Calculated properties

crystal & symmetry & method & elastic Debye temperature θ_D [K] \\
\hline
triclinic BiF12Li2P & P-1 & DFT-PBEsol & 281.2 \\
tetragonal NiRu & P4/mmm & DFT-PBEsol & 506.0 \\